Crystal, Functional, Electronic DOS in a window of about ±0.4 eV centered on the Fermi energy [states/eV per atom]
hP12-WB2, DFT-HSE06, 0.224